DFT results

[PBEsol] chalcopyrite cadmium tin phosphide, on the lattice of CdSnAs2: B_0 = 37 GPa
[LDA] InGa3Se3S (P3m1, no. 156), +0.5% uniaxial strain along [0001]: cell volume per atom = 24.0 A^3/atom
[PBEsol] layered LiNiO2 (R-3m), +1.6% biaxial strain in the (0001) plane, other dimensions held: density of electronic states g(E) within roughly 0.2 eV on either side of the Fermi level = 0.583 states/eV per atom, average electron speed at the Fermi level = 1.597 10⁵ m/s, spin polarization near E_F = 99.84 %, highest spin magnetic moment among all atomic sites = 0.737 μB, energy relative to the unstrained structure = 4.486 meV atom⁻¹, average in-plane stress (tensile positive) = 5.885 GPa
[LDA] Rb3BrI2 (P4/mmm, no. 123): ΔE_f = -1.89 eV per atom
[PBE] WMoN2 (P-6m2), -2% biaxial strain in the (0001) plane: minimum optical phonon frequency ω_min at the Γ point (imaginary modes negative) = 116.6 1/cm
[PET-OMAD-S+D3(BJ) (machine-learned potential)] Mo4Se4TeS3 (Cm), +2% uniaxial strain along [100]: cell volume per atom = 18.6 A^3/atom
[PBE] nickel monosilicide (NiSi) (Fm-3m, no. 225): density of electronic states g(E) within roughly 0.2 eV on either side of the Fermi level = 0.572 states/eV per atom, average electron speed at the Fermi level = 8.083 10⁵ m/s
[MACE-MPA-0 (machine-learned potential)] cobalt(II) titanate (CoTiO3) (R-3, no. 148), +3% biaxial strain in the (10-10) plane, other dimensions held: energy relative to the unstrained structure = 23.00 meV atom⁻¹, average in-plane stress (tensile positive) = 10.81 GPa